Simulation summary

Calculations on BaAl₂SnO₆ (P4/mmm, tetragonal) with DFT (PBEsol) yield an optical reflectance for 589 nm light of 14.88 %, a real refractive index (589 nm) of 2.029, an absorption index k at 589 nm of 0.600, a real refractive index (193 nm) of 2.309 and an absorption index k at 193 nm of 0.851.

Calculations on ordered Ga₁.₅Al₁.₅N₂As (P3m1, trigonal) (fixed Ga₃Al₃N₄P₂ cell) with DFT (r2SCAN) (remark: doubtful) yield an optical reflectance for 589 nm light of 16.30 %, a real refractive index (589 nm) of 2.342 and an absorption index k at 589 nm of 0.154.

With MN15-L, we obtain for PbNbO3 (Pm-3m) an optical reflectance for 589 nm light of 49.15 %, a real refractive index (589 nm) of 0.382, an absorption index k at 589 nm of 1.046, a real refractive index (193 nm) of 2.056 and an absorption index k at 193 nm of 1.723.

With DFT (PBEsol), we obtain for Ta3Cu5 (Cmmm) (on the lattice of Ta3Co5) an optical reflectance for 589 nm light of 57.72 %, a real refractive index (589 nm) of 2.616, an absorption index k at 589 nm of 3.417, a real refractive index (193 nm) of 1.902 and an absorption index k at 193 nm of 2.353.

Calculations on Nb₃CoFe₂ (P4/mmm, tetragonal) with DFT (PBEsol) yield an optical reflectance for 589 nm light of 57.23 %, a real refractive index (589 nm) of 3.696, an absorption index k at 589 nm of 3.538, a real refractive index (193 nm) of 0.882 and an absorption index k at 193 nm of 2.446.

Calculations on Sn₂PN₃ (P2₁, monoclinic) with DFT (r2SCAN) yield an optical reflectance for 589 nm light of 35.69 %, a real refractive index (589 nm) of 3.483, an absorption index k at 589 nm of 1.252, a real refractive index (193 nm) of 2.166 and an absorption index k at 193 nm of 1.980.

Calculations on TiAlO3 (Pnma) (+4.5% biaxial strain in the (001) plane) with DFT (r2SCAN) yield an optical reflectance for 589 nm light of 10.00 %, a real refractive index (589 nm) of 1.923, an absorption index k at 589 nm of 0.052, a real refractive index (193 nm) of 2.260 and an absorption index k at 193 nm of 1.287.

With DFT (PBEsol), we obtain for MgCu₅Sn (P4/mmm, tetragonal) an optical reflectance for 589 nm light of 78.42 %, a real refractive index (589 nm) of 1.080, an absorption index k at 589 nm of 3.961, a real refractive index (193 nm) of 0.819, an absorption index k at 193 nm of 1.806 and a lowest q = 0 optical phonon frequency ν_opt (minus sign if imaginary) of 82.34 cm⁻¹.